Neutral interstitial Cu in tungstenite (WS2) (space group P63/mmc, no. 194) (24-atom supercell, W-rich conditions) was studied in vdW-DF-cx (remark: doubtful: it includes the strain energy of another functional's geometry), where its energy of formation equals 2.0 eV. Within r²SCAN, Ti at the Nb position in SbNbS4 (space group P-6m2, no. 187) (1/4 substitution) (remark: doubtful: it includes the strain energy of another functional's geometry) is found to have a ΔE_sub of -0.4 eV. Within rev-vdW-DF2, a sheet of α-GeSe (space group Pnma) (2 layers) is found to have a mean NN distance of 2.553 angstrom, a distance between the outermost atomic planes of 8.117 angstrom and an average interlayer spacing of 5.545 angstrom. Within GGA-PBE, a (100)-oriented Pd4S surface (space group P-421c, no. 114) (7.8 Å thick) is found to have a DOS within ~0.2 eV of EF of 0.744 states/eV per atom. A (100)-oriented slab of SnBi (≈9 Å thick, Sn → In substitution at the outermost Sn sites) was studied in GGA-PBE, where its WF equals 4.1 eV. Al at the In position in Sc3InN4 (space group Pmmm, no. 47) (1/4 substitution) was studied in GGA-PBEsol, where its a-axis lattice constant equals 3.181 angstrom, its cell length b equals 4.498 angstrom, its unit-cell parameter c equals 6.318 angstrom, its ⟨d⟩ from the doped site to its 6 NNs equals 2.156 angstrom and its per-atom volume change ΔV/V0 equals -2.195 %. The (11-20) surface of L11 CoPt (space group R-3m) (6.7 Å film) was studied in GGA-PBEsol, where its net magnetization equals 1.1 μ_B/atom. Within PET-OMat-S (machine-learned potential), CoPtAl2 (space group P4/mmm, no. 123) is found to have a volume of 13 A^3/atom.